Computed values

Compound	Symmetry	Case	Method	Volume [Å³ per atom]
AlO3Pb	P-31m	-	PBE0-1/3+SOC	14.4
AgAl3Cu2ScZr2	Amm2	-	SCAN+rVV10	17.0
Mg5O6Zn	P4/mmm	at 1.5 GPa	PBEsol	9.3
RuScTi	P-62m	-	r²SCAN	17.8